Formula; Space group; System; Functional; Remark; Isotropic ⁴⁵Sc hyperfine coupling constant A_iso [MHz]; b(⁴⁵Sc) (where A∥ = a + 2b) [MHz]
4H-SiC; -; Sc-C pair (Sc_Si–C_i), 4H polytype, charge 0, spin 1/2, on the quasi-cubic site of Si, about Cs symmetry, nucleus: Sc with 6 C at 2.09 to 2.61 Å, part of the defect, 2.34 Å from the atom with the most spin; PBEsol on HSE06 geometries; transition-metal guests' couplings missed their lab check; -25.2; 7.99
monoclinic ZrO2; P21/c; N-Sc pair (NO–ScZr), charge +1, spin 1/2, on the O site with 3 Zr at a mean 2.09 Å, about C1 symmetry, nucleus: Sc with 6 O at 2.06 to 2.27 Å and 1 N at 2.13 Å, part of the defect, 2.13 Å from the atom with the most spin; PBEsol on HSE06 geometries; transition-metal guests' couplings missed their lab check; -4.45; 1.40
monoclinic HfO2; P21/c; Sc on Hf's site next to a vacancy of O, charge +2, spin 1/2, on the O site with 3 Hf at a mean 2.08 Å, about C1 symmetry, nucleus: Sc with 6 O at 2.04 to 2.17 Å, part of the defect, 2.17 Å from the atom with the most spin; r²SCAN on HSE06 geometries; transition-metal guests' couplings missed their lab check; -14.3; 1.50